At the r²SCAN + Boltzmann transport with a constant relaxation time level, Ti6Si2B (P-62m) (relaxed using the r2SCAN functional) (remark: this method missed its lab check on Hall coefficients for a constant mean free path; so anisotropic that a polycrystal's value can lie far from the mean) shows an ordinary Hall coefficient for B ∥ a and ω_cτ ≪ 1 at 295 K (R_H < 0 for electrons) of 1.81 ×10⁻¹⁰ m³/C, an ordinary weak-field Hall coefficient at 295 K with the field along the c axis (negative for electron-like carriers) of 8.87 ×10⁻¹⁰ m³/C and a directionally averaged low-field Hall coefficient R_0 at T = 295 K of 4.16 ×10⁻¹⁰ m³/C.
At the PBE0-D3(BJ)//ωB97X-D3(BJ) level, the gas-phase dissociative ionization e⁻ + Se(vinyl)2 → Se(vinyl)⁺ (rearranged) + C2H3 + 2 e⁻ (remark: not checked against measurements; a ground state's spin is unsure) shows a thermodynamic threshold (T = 0 K) of 11.48 eV.
According to transition-state theory with Eckart tunneling on ωB97M-V//ωB97X-D3(BJ), the gas-phase ligand-exchange route leading from MoO2F2 + SiH3N(CH3)2 to MoO2(N(CH3)2)F + SiH3F (remark: not checked against measurements; overstated, as the saddle lies below the reactants) has a log10 rate constant (cm3 molecule-1 s-1, 100 °C, high-P limit) of -12.6, a log10 rate constant (cm3 molecule-1 s-1, 200 °C, high-P limit) of -13.3, a log10 rate constant (cm3 molecule-1 s-1, 300 °C, high-P limit) of -13.7 and a log10 rate constant (cm3 molecule-1 s-1, 400 °C, high-P limit) of -14.0.
At the LDA on r²SCAN+rVV10 geometries level, Al in place of Hf at the 180° domain wall on (010) in polar orthorhombic (Pca21) Hf0.5Zr0.5O2 (with the tetragonal pattern kept and the polar layers in register, cations ordered in planes that alternate along c, at -2% biaxial strain across the polar axis, charge -1, defect at (0, 0, 0) of the non-polar parent's cell, one defect per 53 Å² of wall, wall moving with oxygen staying in its cation tetrahedron) (remark: not checked against measurements; the periodic cell distorts the wall's potential step; a lower state, in which the wall leaves or distant rows reverse, isn't counted; corrected for a drift in the clean cell's energy; uncorrected for its images' field, which can attract the wall) shows an energy barrier for the DW to step through the point defect, easy direction of motion of 0.192 eV and an activation energy for the domain wall to step through the defect (harder direction) of 0.412 eV.
According to RPBE, atomic F adsorbed on TiN(111), with a full layer of F in the places of the next N (coverage 1.08 per nm²) (remark: not checked against measurements; an idealized termination; a bond of the surface opens) has an adsorption energy E_ads (negative = exothermic) of -3.39 eV and an adsorption energy E_ads, with ½ E(F2) as the adsorbate reference of -2.40 eV.
At the DLPNO-CCSD(T)/CBS//B3LYP-D4 plus ωB97M-V/SMD solvation level, the aqueous cleavage of the Si-Si bond of Si(SiH3)(CH3)(OH)-SiH3 (a cluster model of silicon with carbon) by HF2⁻ (3 additional explicit H₂O, etchant at 1 mol L⁻¹, associative reaction path) (remark: this method missed its lab check) shows a Gibbs free energy of the product complex relative to the separated reactants at 25 °C of -100.1 kJ mol⁻¹.
According to RPBE-D3(0) on r²SCAN+rVV10 geometries, one H atom on free-standing monolayer h-BN with a divacancy (remark: r2SCAN+rVV10 missed the one such barrier measured; partly strain, at r2SCAN+rVV10's lattice constant) has an energy of the penetration transition state with respect to the isolated atom of -4.32 eV, an energy relative to ½ H2 (at the transition state for passing through) of -2.04 eV and an energy relative to an adatom on the pristine sheet (at the transition state for passing through) of -4.28 eV.
According to rev-vdW-DF2, a van der Waals stack of 3 MoS2 monolayers in an AbA–BaB–AbA arrangement (stacking written from the bottom layer up, anion sites capitalized) (remark: not checked against measurements) has a valence band maximum with respect to the top-surface vacuum level of -5.619 eV and a conduction band edge with respect to the vacuum level above the slab of -4.552 eV.
At the r²SCAN + transition-state theory with r²SCAN vibrations level, Ir_ad on fcc Ir(311) (ideal bulk termination) (remark: this method missed its lab check; uses lower magnetic states in which it wasn't relaxed) shows a log10 of the surface-defect hopping diffusivity in cm²/s at 300 °C, transverse to [0-11] of -15.5, a log10 of the mass-transport surface diffusion coefficient multiplied by layer thickness (δD, cm³/s) at 100 °C, ⊥ [0-11] of -38.0, a log10 of the mass-transport surface diffusion coefficient multiplied by layer thickness (δD, cm³/s) at 300 °C, ⊥ [0-11] of -28.0 and a log10 of the mass-transport surface diffusion coefficient multiplied by layer thickness (δD, cm³/s) at 400 °C, ⊥ [0-11] of -25.2.
According to r²SCAN+rVV10, the ligand transfer O* + NbF5 → O-NbF4* + F*, which hands F to a top Cu atom (originally bonded to 1 O) on bare Cu2O(111) (1.24 nm² cell) (remark: not checked against measurements; other bonds change too) has a reaction energy ΔE = E(product) − E(separated reactants), most favorable site found of -2.02 eV.
At the r²SCAN+rVV10 level, MoOCl4 adsorbed on a full inhibitor layer of acetic acid (bound by AcOH → C2H3O* + O* + ½ H2; 3.9 per nm²), less one molecule per cell, on bare Mo(110) (1.54 nm² cell) (remark: not checked against measurements) shows a molecular adsorption energy, E(surface + molecule) − E(surface) − E(molecule) of -3.86 eV.
At the RPBE + Boltzmann transport level, gamma-TiCu (P4/nmm) (remark: the same calculation in r2SCAN missed its lab check) shows a phonon-limited electrical resistivity along a at 673 K of 41.3 μΩ cm, an electrical resistivity due to phonon scattering at 673 K, current along c of 58.9 μΩ cm and a direction-averaged phonon-limited resistivity at 673 K of 45.9 μΩ cm.